crystal	symmetry	method	result	measured
Pd5CuZnH3	I4mm	r²SCAN+rVV10	cell volume per atom 10.5 Å3/atom	-
V2O3	Ibca	r²SCAN+U	highest magnetic moment on any atom 1.54 μB; magnetization 0.00 T; magnetic energy difference ΔE = E_other − E_FM (lowest-energy other order) -3 meV per magnetic atom	V2O3 (monoclinic, C2/c): ordered moment 1.2 μB (for V, low-temperature insulating phase)
SiS2F12	Pnnm	r²SCAN+rVV10	magnetic moment 0.00 μB per atom	-
LaMoO3	Pnma	r²SCAN+U	highest magnetic moment on any atom 1.67 μB; magnetization 0.00 T; magnetic energy difference ΔE = E_other − E_FM (lowest-energy other order) -89 meV per magnetic atom	-